Formula	Space group	Case	Theory	Remark	Result
fluorine-terminated rutile SnO2(110) at 9.3 F nm⁻²	-	ligand transfer F* + HBr → Br* + HF, which hands Br to a top Sn atom (originally bonded to 5 O and 1 F), in-plane supercell area: 1.29 nm2	RPBE//r2SCAN+rVV10	r2SCAN+rVV10 missed its lab check on barriers; sensitive to the slab's thickness	E(TS) − E(adsorbed state) 1.09 eV; ETS − E_separated reactants 1.10 eV; Ea,rev (from the adsorbed products) 1.25 eV
monoclinic ZrO2	P21/c	Au on Zr's site, charge 0, spin 1/2, about C1 symmetry, nucleus: Zr with 7 O at 2.05 to 2.29 Å, 2.12 Å from the atom with the most spin	PBEsol on HSE06 geometries	this charge is never the stable one; the isotropic part lacks core polarization	anisotropic component (A∥ − A_iso)/2 of the ⁹¹Zr hyperfine tensor 0.45 MHz
Si0.5Ge0.5(100)-(2×1), with one Cl on each dimer atom	-	etch step (*Ge)GeCl3 + H(g) → *Ge• + GeHCl3(g) (H• breaking the last Ge-Ge back bond; once the site has reacted with 2 Cl2), at a site with one Ge that starts bonded to Cl at 2.17, Cl at 2.17, Cl at 2.19 and Ge at 2.57 Å, whose 2.57 Å bond breaks, 1.22 nm² cell	r2SCAN+rVV10	includes the strain of a crowded layer; its k-points omit Γ, so the gap may be too wide; one random arrangement of the alloy	vacuum-aligned HOMO level of the starting slab -6.58 eV; E_LUMO (slab, before reaction, vs. vacuum) -5.00 eV
the reaction SiH4* → SiH3* + H* on Si-terminated NbSi2(10-12) precovered with 16.3 F per nm²	-	1.53 nm² cell	r2SCAN+rVV10//rev-vdW-DF2	the same calculation in rev-vdW-DF2 missed its lab check on clean surfaces' barriers; the layer has a lower arrangement that the search missed; the surface itself rearranges; the layer rearranges into a higher form than its reference, and a lower one may exist; may include a further rebuilding of the surface; it binds differently on the clean surface	transition-state energy relative to that on the clean surface, both referenced to the gas phase 2.21 eV
wet-etch step in which aqueous HF2⁻ breaks the Ge-O bond of the GeO2 cluster model Ge(OH)F2-OGe(OH)3	-	3 extra explicit H2O, [etchant] = 1 M, associative pathway	LC-ωPBE-D3(BJ)/SMD//B3LYP-D4	this method missed its lab check	ΔG of the first intermediate (adduct) vs. separated reactants at 25 °C -10.2 kJ mol⁻¹; G_rel of the second TS (H transfer and Ge–F bond formation, 25 °C, zero at the isolated reactants) 7.1 kJ mol⁻¹; second-intermediate free energy referenced to the free reactants (adduct, 25 °C) -26.5 kJ mol⁻¹; ΔG(TS3, Ge–O cleavage) vs. separated reactants at 25 °C -6.6 kJ mol⁻¹; G(INT3, adduct) − G(separated reactants) at 25 °C -31.9 kJ mol⁻¹
NbN	P-6m2	Li migration by the vacancy mechanism, on Nb's site, paired with a vacancy of Nb	r2SCAN	not checked against measurements	solute–vacancy binding energy (positive = attractive) 0.55 eV
the aqueous oxidation of the Ge-Ge bond of GeH2(GeH3)-GeH3 (a cluster model of germanium) by H2O2	-	6 further explicit waters, etchant at 1 mol/L, one-step oxidation	LC-ωPBE-D3(BJ)/SMD//B3LYP-D4	this method missed its lab check	complexation free energy at 25 °C (reactant complex minus separated reactants) 19.8 kJ mol⁻¹; activation Gibbs energy ΔG‡ with respect to separated reactants, 2 Ge–O bonds forming as Ge–Ge and O–O bonds break, 25 °C 204.2 kJ mol⁻¹; Gibbs free energy of the product complex relative to the separated reactants at 25 °C -322.3 kJ mol⁻¹
bilayer of α-In2Se3-type In2S3 (fourfold side up) on α-In2Se3-type In2S3 (fourfold side down) midway between AbBcA BaCcB and AbBcA CbAaC stacking	-	under a normal load of 1 GPa, stacking sequence read from the bottom, uppercase = anion	rev-vdW-DF2	not checked against measurements; a layer's own planes slip at some shifts, so it may keep its form only by symmetry	energy (enthalpy) relative to AbBcA BaCcB stacking 33.95 meV per unit cell; interlayer distance between facing atomic planes 2.874 Å
monoclinic (P21/c) Hf0.5Zr0.5O2 with La on 6.25% of cation sites and H on 3.12% of anion sites	-	no applied stress, one SQS realization with cell contents Hf15Zr15La2O62H2	HSE06	not checked against measurements	shortest cell edge in the pseudocubic setting 5.168 Å; intermediate-length cell edge in the pseudocubic setting 5.216 Å; max(apc, bpc, cpc) 5.331 Å
free-standing (001) slab of monoclinic (P21/c) Hf0.5Zr0.5O2 with 6 cation layers	-	planes alternating Hf and Zr, 2×1 in-plane supercell, unpassivated, 2 Nd substituting Hf plus 1 O vacancy per 53 Å² surface cell, dopants mid-film	r2SCAN+rVV10	not checked against measurements	dopant-induced mean bond-vector change of cation layer 1 (layers counted from the face with the higher vacuum level prior to doping) 0.22 Å; dopant-induced mean bond-vector change of cation layer 2 (layers counted from the face with the higher vacuum level prior to doping) 0.54 Å; dopant-induced mean bond-vector change of cation layer 3 (layers counted from the face with the higher vacuum level prior to doping) 0.60 Å; dopant-induced mean bond-vector change of cation layer 4 (layers counted from the face with the higher vacuum level prior to doping) 0.20 Å; dopant-induced mean bond-vector change of cation layer 5 (layers counted from the face with the higher vacuum level prior to doping) 0.08 Å; dopant-induced mean bond-vector change of cation layer 6 (layers counted from the face with the higher vacuum level prior to doping) 0.04 Å
an adatom of N on free-standing monolayer 1T-SnSe2	-	-	rev-vdW-DF2	depends on the cell's size; the same atoms are lower as another defect; such values missed their lab check	acceptor ionization energy (0/1−) 0.72 eV; charge-state transition level (0/1−) under the CBM -0.01 eV; position of the 0/-1 defect transition level relative to E_vac -5.45 eV
H at an O vacancy site in amorphous Sn Zn oxide with Sn and Zn in the atomic ratio 1:1	-	-	DD-PBE0	a learned potential made the glass; not checked against measurements	standard deviation over vacancy sites of the energy change per H on trapping H from H2 gas, charge 0 for the empty and +1 for the filled vacancy, Fermi level at the conduction band minimum (CBM) 0.43 eV; standard deviation over vacancy sites of the energy change per H on trapping H from H2 gas, charge +2 for the empty and +1 for the filled vacancy, Fermi level at the conduction band minimum (CBM) 0.35 eV
Hf on Mo's site beside O on S's site in free-standing monolayer 2H-MoS2	-	-	HSE06	such sites, shapes and spins missed their lab check	shortest O–Mo interatomic distance at charge -1 2.04 Å; Bader charge on O (q = -1) -1.16 e; overall spin moment when the charge is -2 0.0 Bohr magnetons; shortest Hf–O interatomic distance at charge -2 2.09 Å; Bader charge on Hf (q = -2) 2.06 e; shortest O–Mo interatomic distance at charge -2 2.04 Å
decomposition HCOOH* → HCO* + OH* at 1.7 (EtCp) nm⁻² precoverage on Rh(211)	-	periodic surface cell of 1.78 square nanometres	rev-vdW-DF2	this method missed its lab check on clean surfaces' barriers; the clean surface's cell may differ in width	transition-state energy relative to that on the clean surface, both referenced to the gas phase -0.06 eV
B-Ta2O5	C2/c	Br on O's site, on the 4e site with 2 Ta neighbours at a mean 1.91 Å	r2SCAN with HSE06 band edges	an unsure finite-size correction; the host's gap is unsure; this method missed its lab check	charge-state transition level (7+/1+) referenced to the VBM 1.01 eV; charge-state transition level (7+/1+) under the CBM 3.73 eV
gallium nitride (GaN)	-	Ga self-interstitial paired with N-site P, charge +1, C1 symmetry, atom: the defect's P, with 5 Ga as neighbours	r2SCAN	-	largest principal self-force constant with all other atoms frozen 24.3 eV/Å²; intermediate principal value of the onsite force-constant tensor Φii (all other atoms clamped) 17.3 eV/Å²; minimum principal value of the onsite force-constant tensor Φii (all other atoms clamped) 15.9 eV/Å²